Benchmark for Hg2Ta2O7 (Fd-3m)

Band gap: calculated: DFT-PBE 0.69 eV; SCAN 0.93 eV; DD-RSH-CAM with spin-orbit coupling 2.69 eV; r2SCAN+rVV10 1.07 eV; DFT (r2SCAN) 1.07 eV; LDA (VWN) 0.53 eV; DD-r2SCANH with spin-orbit coupling 2.26 eV; HSEsol 2.01 eV; PW91+U 0.53 eV; G0W0@r2SCAN 2.06 eV; hybrid DFT (HSE06) 2.10 eV; r2SCANh 1.89 eV | expt.: 1.8 eV (n-type electrode)